Computed values

According to DFT-PBEsol, trigonal Rh-Co compound Rh$_2$Co in P-3m1, #164 has a density of states within about 0.2 eV of the Fermi level of 1.284 states/eV per atom, a spin polarisation near the Fermi level of -13.42 %, a shear modulus (Hill average) of 149.3 GPa, a Young's modulus (Hill average) of 378.0 GPa, an elastic constant C11 of 505.7 GPa and an elastic constant C12 of 170.3 GPa.
At the DFT-PBEsol level, substitutional germanium on the gallium site in cubic ordered In$_{0.75}$Ga$_{0.25}$Bi in P-43m, #215 (1 in 4) shows a substitution energy of 0.26 eV.